Simulation summary

amorphous phase of GeS$_{2}$, reaction Ge-S + NH3 → Ge-NH2 + H-S of one molecule with one Ge-S bond, for cleavage of one 2.14 Å bond selected for a low transition-state energy, where the attacked Ge has 3 S neighbors and the departing S has 2 Ge neighbors, with an Ge–S–Ge angle of 100° | PBE0-D3(BJ) on r2SCAN+rVV10 geometries (remark: a learned potential made the glass; the attacked bond doesn't fully break) | calculated HOMO–LUMO gap of the transition-state cell at Γ: 3.15 eV | calculated zone-centre energy gap of the cell at the product geometry: 3.14 eV
amorphous Ta3N5, reaction Ta-N + CH3OH → Ta-OCH3 + H-N of one molecule with one Ta-N bond, at one 2.09 Å bond picked as typical, with the attacked Ta bonded to 5 N, and the leaving N to 4 Ta at angles of 97°, 99° and 148° to the bond | PBE0-D3(BJ) on r2SCAN+rVV10 geometries (remark: a learned potential made the glass; the molecule splits at another bond first; the attacked bond doesn't fully break) | calculated zone-centre energy gap of the cell at the product geometry: 2.98 eV
a-Si:H with C_H = 10 at.% (simulation cell: H$_{12}$Si$_{108}$), reaction Si-H + NH3 → Si-NH2 + H2 of one molecule with one Si-H bond, reacting bond 1.5 Å long, chosen for a low transition-state energy, attacked atom Si bonded to H (1.50 Å) and three Si (2.32, 2.36, 2.37 Å), leaving atom H bonded to 1 Si | PBE0-D3(BJ) on r2SCAN+rVV10 geometries (remark: a learned potential made the glass; the highest of 2 saddles) | calculated HOMO–LUMO gap of the transition-state cell at Γ: 2.05 eV
amorphous Si2N2O, reaction Si-N + CH3OH → Si-OCH3 + H-N of one molecule with one Si-N bond, at one 1.73 Å bond picked for a low transition state, with the attacked Si bonded to 1 O and 3 N, and the leaving N to 3 Si at angles of 93° and 156° to the bond | PBE0-D3(BJ) on r2SCAN+rVV10 geometries (remark: a learned potential made the glass; the attacked bond doesn't fully break; a higher saddle may lie on the way) | calculated HOMO–LUMO gap of the transition-state cell at Γ: 5.07 eV